r2SCAN+rVV10 predicts that the etch step H2O2(g) → H2O (near the surface, with no covalent bond to it) + O (on the site's own Si and its neighbour H), with the surface's Si-H parted (the first reaction of H2O2 near the Si-Si back bond of (*Si)(*SiH)2SiH) on H-Si(110) surface with each top Si atom singly terminated (in-plane cell area of 1.25 nm²) (remark: its k-points omit Γ, so the gap may be too wide) has a calculated gap of the thin slab with its surface states (before the step) of 2.07 eV, a calculated gap of the thin slab with its surface states (at the transition state) of 1.34 eV and a calculated gap of the thin slab with its surface states (with the products adsorbed) of 2.08 eV.